Simulation summary

| Compound | Symmetry | Method | Remark | Net moment [μB/atom] |
|---|---|---|---|---|
| trigonal nickel protactinium oxide NiPa2O6 | P321 | r2SCAN+U | the magnetic order is undecided | 0.07 |
| Pd5Al4Sn2 | P-3m1 | r2SCAN | - | 0.00 |
| trigonal CsY21Ni14Si14Cl14 | P-3 | r2SCAN+rVV10 | - | 0.00 |
| orthorhombic silver sulfide Ag2S | Cmcm | r2SCANh | - | 0.00 |